Crystal & Symmetry & System & Method & Remark & Result \\
\hline
Ga5P3Se3 & Pmm2 & - & PET-MAD-S 1.6 (machine-learned potential) & - & frequency of the lowest Γ-point optical mode (negative values denote imaginary frequencies) 51.44 1/cm \\
Sr2FePbO6 & I4/m & - & DFT (PBEsol) & not the ground state & cell parameter a 5.595 Å; c lattice constant 8.205 Å; ρ 6.908 g/cm3; mean nearest-neighbor separation 2.048 Å \\
Pd2Ge & P4/nmm, No. 129 & - & SG4 & - & DOS within ~0.2 eV of EF 0.178 states/eV per atom \\
C2N2Se & Cmce, No. 64 & at a pressure of 6 GPa & r²SCAN+rVV10 & - & calculated minimum direct band gap 3.128 eV \\
RbLaS2 & R-3m, No. 166 & - & PET-OMAD-S (machine-learned potential) & - & bulk modulus B 33 GPa \\
CoGeO3 & R32 & no spin & BEEF-vdW & - & DOS within ~0.4 eV of EF 0.752 states/eV per atom \\
ordered Hg0.4Zn0.6S & R3m, No. 160 & ε = -3% along [1-100], all other strain components zero & HSE06 hybrid DFT & - & mean nearest-neighbor separation 2.366 Å; smallest first-neighbour distance of sulfur 2.316 Å; distance from sulfur to the furthest atom in its first coordination sphere 2.519 Å \\
Co4Pt5Cu & P4/mmm, No. 123 & +3% equibiaxial strain in (001), other strain components zero & HSE06 hybrid DFT & - & calculated bandgap 0.0 eV \\
Cu2ZnTiS4 & I-4 & - & r2SCAN meta-GGA & - & bulk modulus B 84 GPa \\
C3H6N2S & P21/c & at 1 GPa & rVV10 & doubtful: the cells may differ in a second way, such as a distortion that only some of them made, so their differences needn't come from the stated change; without LO-TO splitting & highest phonon wavenumber at q = 0 (without LO–TO splitting) 3410 1/cm \\
Eu2AuGe & Fm-3m, No. 225 & shear strain of +1.5% between the [001] and [110] directions & LDA (VWN) & - & DOS within ~0.2 eV of EF 2.905 states/eV per atom; Fermi velocity averaged over the Fermi surface 0.930 10⁵ m/s; degree of spin polarisation around EF 82.65 %; maximum spin magnetic moment on a single atom 6.646 μ_B \\
CoPt3Pd4 & C2/m & - & r²SCAN+rVV10 & - & net magnetization 0.6 μB per atom \\